Computed values

| compound | symmetry | system | method | remark | ²⁹Si HFC A_xx (principal value of smallest magnitude) [MHz] | intermediate-magnitude principal value of the ²⁹Si hyperfine tensor [MHz] | silicon-29 hyperfine interaction along the principal axis of strongest coupling [MHz] |
|---|---|---|---|---|---|---|---|
| 4H-SiC | P63mc | Ag on Si's site, 4H polytype, charge -2, spin 1/2, on the hexagonal site of Si, about C1 symmetry, nucleus: Si with 4 C at 1.84 to 1.90 Å, 1.84 Å from the atom with the most spin | hybrid DFT (HSE06) | rough, as it's sensitive to the k-mesh; the isotropic part lacks core polarization | 20.6 | 22.5 | 23.1 |
| diamond cubic Si | Fd-3m | Pt on Si's site next to Te on Si's site, charge +1, spin 1/2, about Cs symmetry, nucleus: Si with 4 Si at 2.35 to 2.36 Å, 5.88 Å from the atom with the most spin, mean of 2 alike | hybrid DFT (HSE06) | the isotropic part lacks core polarization | -19.3 | -19.9 | -32.0 |
| hafnon (HfSiO4) | - | pair made of O-site F and a vacancy on the O sublattice, charge -2, spin 1/2, about Cs symmetry, nucleus: Si with 4 O at 1.64 to 1.70 Å, 2.74 Å from the atom with the most spin | hybrid DFT (HSE06) | the isotropic part lacks core polarization | 6.09 | 6.66 | 8.62 |
| beta-Si3N4 | - | pair made of Si-site C and Si-site Hf, charge +1, spin 1/2, about C1 symmetry, nucleus: Si with 4 N at 1.73 Å, 1.73 Å from the atom with the most spin | hybrid DFT (HSE06) | the isotropic part lacks core polarization | 30.0 | 30.9 | 32.2 |
| zincblende Si0.5Ge0.5 | - | pair made of Ge-site Sn and a vacancy on the Si sublattice, an ordered alloy, charge 0, spin 1, about C3v symmetry, nucleus: Si with 4 Ge at 2.40 Å, 5.99 Å from the atom with the most spin, mean of 6 alike | hybrid DFT (HSE06) | the ground state is unsure; probably depends on the cell's size; the isotropic part lacks core polarization | -0.55 | -0.57 | -2.90 |
| low quartz (SiO2) | - | pair made of Si-site Ga and Si-site Mg, charge 0, spin 1/2, about C1 symmetry, nucleus: Si with 4 O at 1.56 to 1.64 Å, 3.96 Å from the atom with the most spin | hybrid DFT (HSE06) | the isotropic part lacks core polarization | 0.03 | 0.13 | -0.66 |
| Si2N2O | Cmc21 | pair made of Si-site Al and Si-site B, charge -1, spin 1/2, about C1 symmetry, nucleus: Si with 1 O at 1.62 Å and 3 N at 1.70 to 1.77 Å, 1.77 Å from the atom with the most spin | hybrid DFT (HSE06) | the isotropic part lacks core polarization | 30.1 | 30.7 | 31.5 |